tetragonal YNiHgSi<sub>2</sub> (space group I-4m2, no. 119) by DFT-LDA -> electronic DOS in a window of about ±0.2 eV centered on the Fermi energy 0.239 states/eV per atom
RbReCl6 (space group R-3) by rev-vdW-DF2 -> electronic DOS in a window of about ±0.2 eV centered on the Fermi energy 0.599 states/eV per atom, spin polarisation in the vicinity of the Fermi level 99.98 %, largest atomic spin magnetic moment 1.528 μ_B
tetragonal BaFeCoP<sub>2</sub> (space group I-4m2, no. 119) by r2SCAN meta-GGA -> electronic DOS in a window of about ±0.2 eV centered on the Fermi energy 0.353 states/eV per atom, polycrystalline shear modulus in the Voigt-Reuss-Hill approximation 67.62 GPa, VRH Young's modulus 165.8 GPa, elastic tensor component C<sub>11</sub> 220.9 GPa, elastic tensor component C<sub>12</sub> 56.98 GPa, elastic tensor component C<sub>13</sub> 57.01 GPa
cubic Nb<sub>3</sub>CrRu<sub>4</sub> (space group Im-3m, no. 229) by WC -> electronic DOS in a window of about ±0.2 eV centered on the Fermi energy 0.874 states/eV per atom, spin polarisation in the vicinity of the Fermi level 32.80 %, largest atomic spin magnetic moment 2.822 μ_B
PtAg3 (space group Pm-3m), +3% uniaxial strain along [111], other dimensions held by DFT (PBEsol) -> electronic DOS in a window of about ±0.2 eV centered on the Fermi energy 0.317 states/eV per atom, mean Fermi velocity ⟨v<sub>F</sub>⟩ 8.710 10⁵ m/s, elastic strain energy 9.483 meV/atom, longitudinal stress in uniaxial tension (+) or compression (−) 6.222 GPa
FeAlGe (space group P4/nmm) by DFT-LDA -> electronic DOS in a window of about ±0.2 eV centered on the Fermi energy 0.594 states/eV per atom, polycrystalline shear modulus in the Voigt-Reuss-Hill approximation 83.79 GPa, VRH Young's modulus 211.7 GPa, elastic tensor component C<sub>11</sub> 270.1 GPa, elastic tensor component C<sub>12</sub> 53.14 GPa, elastic tensor component C<sub>13</sub> 101.1 GPa
monoclinic TiTaNb<sub>2</sub>W<sub>4</sub> (space group C2/m, no. 12) by BEEF-vdW -> electronic DOS in a window of about ±0.2 eV centered on the Fermi energy 1.034 states/eV per atom
trigonal Zr<sub>4</sub>Sn<sub>2</sub>CN (space group P-3m1, no. 164) by optB88-vdW -> electronic DOS in a window of about ±0.2 eV centered on the Fermi energy 0.411 states/eV per atom